Calculated properties

CuO (111) surface, no adsorbates, reaction Cu* + Hacac(g) → Cu(acac)* + H* (on O) at a top Cu atom (originally bonded to 3 O), periodic surface cell, 1.39 nm² in area by RPBE//r²SCAN+rVV10 (remark: not checked against measurements; its electronic state is in doubt; r2SCAN+rVV10 distorts this crystal's cell) -> ΔE_uptake of the ligand -0.06 eV
Zn-Si co-doped wurtzite AlN with 8.33% Zn and 8.33% Si on the cation sites, (0001) growth plane, -3% biaxial strain, disorder represented by a single quasi-random Al40Zn4Si4N48 supercell by GGA-PBEsol (remark: the same calculation in r2SCAN+rVV10 missed its lab check) -> k_t² 2.5 %
a-HfO2 with an OH site density of 6.7 sites/nm², reaction [C2H3O2]* + Hf(OtBu)4 → OtBu* + [C2H3O2]Hf(OtBu)3* (Hf(OtBu)4 = tetrakis(tert-butoxo)hafnium) at a full inhibitor layer of acetic acid (bound by AcOH + OH* → C2H3O2* + H2O; 6.7 per nm²), 1.19 nm² of surface per supercell by r²SCAN+rVV10 (remark: not checked against measurements; one patch of a glass that a learned potential made; other bonds change too) -> reaction energy before product desorption, relative to the separated reactants 0.79 eV
reduced-density amorphous InGaZnO4 (ρ = 5.53 g cm⁻³), Zn atom (bonded to 4 O at 1.92 to 2.03 Å) (the higher in coupling of 2 such), sample 2, generated by quenching, no defect introduced by HSE06 on r²SCAN geometries (remark: such values missed their lab check; a learned potential made the glass; the sign means little, as η is near 1) -> ⁶⁷Zn quadrupole coupling constant (C_Q) 22.9 MHz
overall reaction Mo(CH2CHCHCH2)3(g) + 12 HCOOH(g) → Mo(s) + 24 CO(g) + 21 H2(g) by rev-vdW-DF2 (remark: this method missed its lab check, putting depositions too far uphill) -> electronic reaction energy ΔE_r 28.51 eV, ΔG_rxn (200 °C, each gas at 1 bar) 1.95 eV, ΔG_rxn (300 °C, each gas at 1 bar) -2.47 eV, ΔG_rxn (400 °C, each gas at 1 bar) -6.93 eV
amorphous In-Ga-Zn-O (In:Ga:Zn = 2:2:1), Ga atom (bonded to 4 O; 3.94 Å from the defect) at interstitial H (charge -1; as a hydroxyl; nearest metals Zn at 2.5 Å, In at 2.6 Å, In at 2.6 Å, Zn at 2.9 Å and Ga at 3.0 Å) by r2SCAN meta-GGA (remark: not checked against measurements; a learned potential made the glass; metals trap two of the electrons, and in HSE06 such forms are almost never as stable as charge +1; includes a lasting rearrangement of the glass; without the cell's charged background, about 0.2 eV higher per unit of positive charge; with the core hole its sign may differ) -> initial-state contribution to the Ga 1s binding energy shift from the average over Ga atoms in the defect-free film 0.00 eV, initial-state contribution to the Ga 1s binding energy shift, referenced to the same atom with no defect present -0.10 eV
isolated neutral Br–Pt diatomic system, best candidate found for the electronic ground state by scalar-relativistic r²SCAN -> E(HOMO) at a distance of 0.35 Å -4.29 eV, E(HOMO) at a distance of 0.4 Å -4.17 eV, E(HOMO) at a distance of 0.45 Å -4.12 eV, E(HOMO) at a distance of 0.5 Å -3.69 eV, E(HOMO) at a distance of 0.6 Å -3.05 eV, E(HOMO) at a distance of 0.7 Å -2.90 eV
(100) HfF4, reaction Hf* + 4 F* + 2 CH3COOH(g) → Hf vacancy + HfF2(CH3COO)2(g) + 2 HF(g) at a top Hf atom (originally bonded to 6 F), periodic surface cell, 1.52 nm² in area by RPBE//r²SCAN+rVV10 (remark: r2SCAN+rVV10 missed its lab check on which materials etch) -> ΔE_rxn per atom removed (overall reaction) 1.40 eV
Ga2InAu2 (#194), crystal structure from r2SCAN by GGA-PBEsol -> resistivity–mean free path product for transport along a, constant-λ approximation 10.3 ×10⁻¹⁶ Ω m², product of bulk resistivity and electron mean free path for current along c, with constant mean free path 18.6 ×10⁻¹⁶ Ω m², ρ×λ figure of merit (constant mean free path, from the isotropic average of the conductivity tensor) 12.1 ×10⁻¹⁶ Ω m²
α-quartz SiO2 (P3221), Ge on Si's site next to N on O's site, charge 0, spin 1/2, about C1 symmetry, nucleus: O with 2 Si at 1.60 to 1.61 Å, 2.66 Å from the atom with the most spin by DD-PBE0 on HSE06 geometries -> ¹⁷O isotropic hyperfine coupling constant -3.00 MHz, b(¹⁷O) in A∥ = a + 2b -1.17 MHz, C_Q(¹⁷O) -5.38 MHz, Voronoi spin population of the atom 0.005 electrons
decomposition of CH3CHCH* to CH3CCH* and H* on the Sc/Si-terminated (010) surface of ScSi indexed with c < a < b by r²SCAN+rVV10//rev-vdW-DF2 (remark: the same calculation in rev-vdW-DF2 missed its lab check; the program warned about an electronic state) -> energy barrier for the surface reaction from the adsorbed initial state 1.30 eV
the gas-phase reaction SnH3(NH2) → SnH3 + NH2 by r²SCAN-D4//PBE0-D3(BJ) (remark: not checked against measurements) -> bond dissociation enthalpy at 298 K 288.1 kJ/mol
H2S adsorbed on the bare (0001) facet of Co, adsorbed without dissociation, 1.19/nm² by vdW-DF2 (remark: the same calculation in r2SCAN+rVV10 missed its lab check; at best metastable, as a reacted form is lower in r2SCAN+rVV10) -> electronic adsorption energy ΔE_ads, exothermic negative -0.39 eV
bare α-Al2O3(0001), C atom (bonded to H, 2 C and N; one of 2 alike) of intact adsorbed SiH3(NiPr2), coverage 0.73 per nm² by PBEsol ΔSCF on r²SCAN+rVV10 geometries (remark: its lab check passed, but had no case like this; at best metastable, as a reacted form is lower) -> C 1s XPS peak position on a binding-energy scale zeroed at the adsorbate-free surface's vacuum level and calibrated with one measured line 291.22 eV
β-Si3N4(0001) with 6.0 NH2 and 6.0 NH per nm², gain peak (mostly the rock of CH3 bonded to O) in the infrared difference spectrum (after less before, reacting groups only, field normal to the surface, 20 cm-1 line width) of the step N-H* + Hf(OMe)4 → N-Hf(OMe)3* + MeOH, 1.5 nm² cell by r²SCAN+rVV10 (remark: such values missed their lab check in r2SCAN+rVV10; the product may have lower forms) -> harmonic frequency 1181 cm^-1
Rh (elemental rhodium) (#225), unsupported 0.95-nm-thick nanosheet with (100) faces, made, conduction along [001] at 300 K, 5 atomic planes thick by PBEsol on rescaled r²SCAN geometries (remark: not checked against measurements) -> Sharvin conductance per unit width with E_F shifted by -0.2 eV 24.3 G₀/nm, Sharvin conductance per unit width with E_F shifted by -0.1 eV 23.4 G₀/nm, Sharvin conductance per unit width with E_F shifted by +0.1 eV 25.0 G₀/nm, Sharvin conductance per unit width with E_F shifted by +0.2 eV 24.6 G₀/nm
amorphous In-Ga-Zn-O (In:Ga:Zn = 1:1:4), Zn atom (bonded to 4 O; 2.51 Å from the defect) at interstitial H (charge +1; as a hydroxyl; nearest metals Zn at 2.5 Å, In at 2.6 Å, Ga at 2.7 Å, In at 2.8 Å and Zn at 2.9 Å) by r2SCAN meta-GGA (remark: such values missed their lab check; a learned potential made the glass) -> ⁶⁷Zn quadrupole coupling constant (C_Q) -15.7 MHz, asymmetry parameter η of the electric field gradient tensor 0.85
a-InZnO (In:Zn = 1:1), Zn atom (bonded to 4 O at 1.95 to 2.07 Å), sample 2, generated by quenching, no defect introduced by LAK on r²SCAN geometries (remark: such values missed their lab check; a learned potential made the glass; the sign means little, as η is near 1) -> ⁶⁷Zn quadrupole coupling constant (C_Q) 17.5 MHz
Gd–Sc co-doped polar o-phase ZrO2 (Pca2_1) with Gd on 6.25% and Sc on 6.25% of cation sites, compensated by vacancies on 3.12% of O sites, zero stress, single Zr28Gd2Sc2O62 SQS, homogeneous polarization switching via Pbcm, O ions crossing the cation planes by r²SCAN+rVV10 (remark: a more distorted form of the stress-free polar phase is lower) -> mean anion displacement relative to the cations 0.773 angstrom, effective charge of an anion over its travel -2.00 e
freestanding (111)-oriented monoclinic Hf0.5Zr0.5O2 (P21/c) thin film with a thickness of 8 cation layers, cations ordered in alternating Hf and Zr planes, 4 H2O per surface, in-plane cell area 49 Å² by one-shot HSE06 on r²SCAN+rVV10 orbitals and geometries (remark: not checked against measurements) -> energy with respect to the bulk monoclinic (P21/c) phase and isolated H2O at 0 K -13.1 meV per cation
polar orthorhombic (Pca21) HfO2 with In on 12.5% of the cation sites and Ta on 12.5% of the cation sites, stress-free, one quasi-random Hf24In4Ta4O64 cell, uniform polarization reversal through the tetragonal structure by GGA-PBEsol (remark: the same calculation in r2SCAN+rVV10 missed its lab check; the tetragonal structure is no minimum here, so the path may pass by others; real films switch at far lower fields) -> intrinsic E_c from the steepest slope of the path (forward) 14.8 MV/cm, intrinsic coercive field for backward switching, from the steepest slope of the energy path 14.7 MV/cm
conversion of acac* and O* into CH3C(O)CHC(CH2)O* and OH* over Ru(0001), acac: acetylacetonate by rev-vdW-DF2 -> d(C–H) at the transition state for the bond being cleaved 1.44 angstrom, H-O bond length in the transition state (forming bond) 1.39 angstrom, magnitude of the imaginary frequency at the transition state in the rigid-slab approximation 1444 cm^-1, net Bader charge of the adsorbate at the transition state -1.52 e, ΔZPE‡ (forward) -0.20 eV
CH3N on Si-terminated tetragonal MoSi2(112) by RPBE//rev-vdW-DF2 (remark: the same calculation in rev-vdW-DF2 missed its lab check) -> formation energy taking CH4(g), NH3(g) and H2(g) as reference states 1.03 eV
amorphous In-Ga-Zn oxide (In:Ga:Zn = 3:1:2), hydroxyl's H at interstitial H (charge -1; with two electrons trapped on metals) by HSE06 on r²SCAN geometries (remark: such values missed their lab check, which had only other elements; a learned potential made the glass; most sites may ionize in a larger cell; some sites aren't minima in HSE06; some sites include a lasting rearrangement of the glass; most sites are probably less stable than at charge +1) -> arithmetic mean of the ²H C_Q magnitudes at 20 sites 0.253 MHz, magnitude of the ²H NQCC C_Q, lowest of 20 sites 0.143 MHz, largest ²H NMR quadrupolar coupling magnitude C_Q in a set of 20 sites 0.297 MHz, 1σ dispersion in the magnitude of C_Q (e²qQ/h) for ²H over 20 sites 0.033 MHz, average absolute value of C_Q(²H) across the 6 O–H sites whose O has 2 In and 1 Zn bonded neighbors 0.265 MHz, average absolute value of C_Q(²H) across the 3 O–H sites whose O has 1 In and 1 Ga bonded neighbors 0.276 MHz